Calculated properties

Cu2Rb3F7 (I4/mmm)
functional: r²SCAN+U
average partial charge on rubidium by Bader partitioning: 0.90 e
average partial charge on copper by Bader partitioning: 1.44 e
average partial charge on fluorine by Bader partitioning: -0.80 e

Nb2RaCs2O7 (C2/m)
functional: r²SCAN
V/N: 17 Å^3/atom

CoAsP (P21/c)
functional: r²SCAN
Co 3d electron count per atom (filled states): 7.9
Co 3d-band center vs. VBM (occupied states): -2.12 eV
As 4s electron count per atom (filled states): 1.7
As 4s-band center vs. VBM (occupied states): -10.87 eV
As 4p electron count per atom (filled states): 3.4
As 4p-band center vs. VBM (occupied states): -3.55 eV

RhNi4W (C2/m)
functional: r²SCAN
ΔE_f: 0.0 eV per atom

Ga2IrSc (Cmcm)
functional: r²SCAN
elastic stiffness C11: 219 GPa
elastic stiffness C12: 98.2 GPa
elastic stiffness C13: 127 GPa
elastic stiffness C22: 216 GPa
elastic stiffness C23: 97.9 GPa
elastic stiffness C33: 133 GPa

RhTl2F5 (C2/c)
functional: r²SCAN shifted to the HSE06 gap
photon energy hν at the 1 per micron onset of direct absorption: 3.11 eV
theoretical absorption threshold measured from the band-gap energy: 0.17 eV
photon energy hν at the 10 per micron onset of direct absorption: 3.52 eV
direct contribution to the absorption coefficient at 589 nm: 0.00 per μm
ideal PCE at 0.5 μm absorber thickness (direct transitions only): 3.4 %

Ir2Rh3La2B4 (Fmmm)
functional: r²SCAN
ΔE_f: -0.8 eV per atom

AlVFe2 (P4/mmm)
functional: r²SCAN
σ_abs/V for a small spherical nanoparticle in water at λ = 400–700 nm: 6.8 μm²/μm³
σ_abs/V for a small spherical nanoparticle in water at λ = 700–1350 nm: 1.7 μm²/μm³

cubic ruthenium diselenide
functional: r²SCAN
elastic stiffness C11: 335 GPa
elastic stiffness C12: 56.3 GPa
elastic stiffness C44: 84.6 GPa

K3SmAc2Te6 (C2/m)
functional: r²SCAN+rVV10 shifted to the HSE06 gap
long-wavelength index of refraction: 2.40
optical permittivity ε_opt: 5.76
refractive index n (λ = 589 nm): 2.65
Δn(λ → ∞): 0.139
birefringence Δn at 589 nm: 0.228
photon energy hν at the 1 per micron onset of direct absorption: 2.80 eV

PuNp2O6 (Immm)
functional: r²SCAN
electron DOS effective mass: 9.9 m₀
CB effective density of states at 300 K: 7.8e+20 cm⁻³
gap to the next-higher conduction band in the same spin channel: 0.00 eV
effective mass (holes): 40 m₀
valence-band density-of-states effective mass: 21 m₀
VB effective density of states at 300 K: 2.4e+21 cm⁻³

GaKTe3 (P1)
functional: HSE
theoretical E_g: 2.0 eV